{"compound": "monoclinic HfO2", "space_group": "P21/c", "system": "Hg on Hf's site, net spin 1 μB at charge +1 and 0 μB at charge 0", "method": "hybrid DFT (HSE06)", "remark": "such energies were too low in their lab check", "vertical emission energy for radiative capture of an electron by the defect in charge state +1 [eV]": 3.41, "optical ionization energy (vertical) for electron detrapping from charge 0 [eV]": 5.53}